DFT results

r²SCAN on r²SCAN+rVV10 geometries run on clean c-TaN(100) with a distorted structure, surface Ta atom (bonded to 5 N, and to Cl of the adsorbate; 0.6 Å below the adsorbate-free surface's top heavy atom; one of 2 alike) beside reacted SiH2Cl2 (split into ClH2Si (on Ta) and Cl (on Ta)), coverage 0.65 per nm² (remark: the thin slab distorts; the surface is metastable, as it has a lower form; other products may be lower) finished: net Bader charge of the tantalum atom in the ground state = 1.85 e, Ta Bader charge (core-hole state, incl. hole charge) = 1.35 e, initial-state Ta 4f7/2 CLS range over like atoms (max − min) = 0.25 eV